Computed values

BrCsF in I4/mmm, under biaxial strain of +1.5% in the (001) plane, other dimensions fixed; DFT-PBE (remark: doubtful); hole mass (harmonic mean over directions): 3.200 m_e
O₈V₃Zr in C2/m, uniaxial strain ∥ [010]: -2%; DFT-PBE; density of states within about 0.4 eV of the Fermi level: 0.514 states/eV per atom; spin polarisation near the Fermi level: 95.81 %; largest spin moment on one atom: 1.048 μB; energy relative to the unstrained cell: 2.972 meV/atom; uniaxial stress, positive in tension: -5.180 GPa